First-principles data

- Mg2Ge2AsP3 (C2): DFT-HSE06 calculated band gap 2.1 eV
- BaPtF6 (R-3m): DFT-PBEsol (remark: doubtful) conduction-band effective mass 1.55 m0
- Ta2WIr (Fm-3m): DFT-PBEsol cell volume per atom 16 Å³ per atom
- Al₅C₃N (P6₃mc), (0001) plane strained biaxially by -2%: AK13 one-third of the trace of the high-frequency dielectric tensor 6.256, n_avg (long-wavelength limit, mean over directions) 2.501
- BGaP₂ (R3m), (101̄0) plane strained biaxially by +1.5%: DFT-PBEsol cell volume per atom 16 Å³ per atom
- As₂B₃GaSb₂ (Cm), uniaxially strained by -1% along [010]: DFT-r2SCAN cell parameter a 12.23 Å, unit cell dimension b 3.645 Å, unit cell dimension c 6.528 Å, density 5.739 g/cm3, nearest-neighbor distance averaged over all atoms 2.190 Å, shortest B–X distance (X in the first shell) 2.103 Å
- ZrNiSi (P-62m): DFT-HSE06 electronic density of states near the Fermi level (within about 0.2 eV) 0.316 states/eV per atom
- Hg2SeTe (P3m1): DFT-r2SCAN cell volume per atom 33 Å³ per atom